Calculated properties

r2SCAN gives Sn on Ga's site next to Zn on Ga's site in β-Ga2O3 [C2/m] (charge 0, on the Ga site with 6 O at 1.94 to 2.07 Å, atom: Zn with 6 O at 1.99 to 2.27 Å, part of the defect) a ground-state q_Bader(Zn) of 1.39 e. r2SCAN on r2SCAN+rVV10 geometries predicts that a surface Zn atom (bonded to 3 O, and to N of the adsorbate; 1.0 Å below the adsorbate-free surface's top heavy atom) beside intact adsorbed HfCp(NMe2)3 on hydroxylated wurtzite ZnO(0001), with 5.6 bridging OH per nm² (coverage 0.92 per nm²) (remark: the slab has an unscreened polarization field; partly dissociated, with a bond stretched by over 18%; a bond of the surface opens) has a ground-state partial charge on Zn from Bader analysis of 1.25 e.